- Zr$_{3}$CAs (space group Cmcm, orthorhombic): HSE06 (remark: doubtful: it includes the strain energy of another functional's geometry) formation energy -1.1 eV atom⁻¹
- orthorhombic K<sub>2</sub>RbCl<sub>3</sub> (space group Immm): LDA (remark: doubtful: it includes the strain energy of another functional's geometry) formation energy -2.1 eV atom⁻¹
- WPt12 (space group Im-3): HSE06 (remark: doubtful: it includes the strain energy of another functional's geometry) formation energy -0.1 eV atom⁻¹
- CuAlSe$_{2}$ (copper aluminium diselenide) (space group P4$_{2}$/m, tetragonal): LDA (remark: doubtful: it includes the strain energy of another functional's geometry) formation energy -0.5 eV atom⁻¹
- InGa$_{3}$N$_{2}$Sb$_{2}$ (space group Cm, monoclinic): MACE-MPA-0 (machine-learned potential) formation energy 0.0 eV atom⁻¹
- LiCd$_{2}$GaSe$_{2}$S$_{2}$ (space group Fmm2, orthorhombic): r2SCAN-L formation energy -0.9 eV atom⁻¹
- α-Sr2CrO4 (space group I4/mmm): r2SCAN formation energy -2.8 eV atom⁻¹
- Y$_{2}$Nb$_{2}$C$_{3}$ (space group C2/m, monoclinic): WC (remark: doubtful: it includes the strain energy of another functional's geometry) formation energy -0.6 eV atom⁻¹
- Rh$_{3}$Cu (space group P$\bar{6}$m2, hexagonal): HSE06 (remark: doubtful: it includes the strain energy of another functional's geometry) formation energy 0.1 eV atom⁻¹
- CoNi$_{2}$InSb (space group P$\bar{6}$m2, hexagonal): optB88-vdW formation energy 0.1 eV atom⁻¹
- TiNbFe$_{4}$ (space group P$\bar{3}$m1, trigonal): PBEsol (remark: doubtful) formation energy -0.3 eV atom⁻¹
- Li4SrBi2 (space group R-3m): r2SCAN+rVV10 formation energy -0.8 eV atom⁻¹
- ScSbO$_{4}$ (space group P2$_{1}$/c, monoclinic): PBEsol formation energy -2.4 eV atom⁻¹
- Sr$_{3}$PbCu$_{2}$O$_{6}$ (space group C2, monoclinic): PBEsol formation energy -1.8 eV atom⁻¹
- Rb$_{3}$RhH$_{6}$ (space group Fm$\bar{3}$m, cubic): HSE06 formation energy -0.4 eV atom⁻¹
- Be$_{2}$SnGeP$_{4}$ (space group I$\bar{4}$, tetragonal): r2SCAN formation energy -0.3 eV atom⁻¹
- InZr$_{5}$N$_{4}$ (space group C2/m, monoclinic): BEEF-vdW formation energy -0.8 eV atom⁻¹
- Ca2MoO5 (space group C2): HSE06 formation energy -2.6 eV atom⁻¹
- Rb$_{2}$BaCd$_{2}$Se$_{3}$S (space group Cm, monoclinic): HSE06 formation energy -1.3 eV atom⁻¹
- SrAgCrTe$_{3}$ (space group P2$_{1}$/m, monoclinic): optB88-vdW (remark: doubtful: it includes the strain energy of another functional's geometry) formation energy -0.7 eV atom⁻¹
- Ga$_{4}$N$_{3}$P (space group R3m, rhombohedral): BEEF-vdW (remark: doubtful: it includes the strain energy of another functional's geometry) formation energy -0.2 eV atom⁻¹
- Mg$_{6}$ZrSc$_{7}$ (space group Amm2, orthorhombic): PBEsol formation energy 0.0 eV atom⁻¹
- CaCuP$_{2}$ (space group Cmcm, orthorhombic): TM (remark: doubtful: it includes the strain energy of another functional's geometry) formation energy -0.6 eV atom⁻¹
- Ba$_{4}$Au$_{3}$ (space group R$\bar{3}$m, rhombohedral): r2SCAN formation energy -0.7 eV atom⁻¹
- ordered Zr$_{0.125}$Ti$_{0.875}$Se (space group Cm, monoclinic): PET-MAD-S 1.6 (machine-learned potential) formation energy -1.3 eV atom⁻¹
- Fr$_{2}$NiHF$_{3}$ (space group Fmm2, orthorhombic): r2SCAN formation energy -1.9 eV atom⁻¹
- Bi$_{5}$SbS$_{4}$Te$_{5}$ (space group P3m1, trigonal): rVV10 formation energy -0.3 eV atom⁻¹
- CaZn$_{2}$GaAl (space group Imm2, orthorhombic): PBEsol formation energy -0.3 eV atom⁻¹
- Na$_{4}$TlI$_{5}$ (space group Immm, orthorhombic): PET-MAD-S 1.6+D3(BJ) (machine-learned potential) formation energy -1.5 eV atom⁻¹
- NbW$_{2}$Se$_{6}$ (space group Cm, monoclinic): PET-OMAD-S (machine-learned potential) (remark: doubtful: it includes the strain energy of another functional's geometry) formation energy -0.7 eV atom⁻¹
- Cu$_{3}$AuLi$_{16}$ (space group I4/m, tetragonal): r2SCAN+SOC formation energy 0.0 eV atom⁻¹
- CsRbO (space group R3m, rhombohedral): r2SCAN (remark: doubtful: it relaxed to a cell whose proportions differ from the given one's by over 8%) formation energy -1.1 eV atom⁻¹